- Mo₂W₃S₇Se₃ in Cm, #8, ultrathin sheet, 1L nanosheet: optB88-vdW cleaving energy 0.47 J m-2
- SnTaSSe₃ in Pm, #6, ultrathin sheet, 4 ML: optPBE-vdW cleaving energy 0.33 J m-2
- Sn₂NbS₆ in R3̄, #148, ultrathin sheet, 1L nanosheet: r²SCAN+D3(BJ) cleaving energy 0.31 J m-2
- Zr2SeTe3 in P-3m1, sheet, 3 layers: rVV10 cleaving energy 0.44 J m-2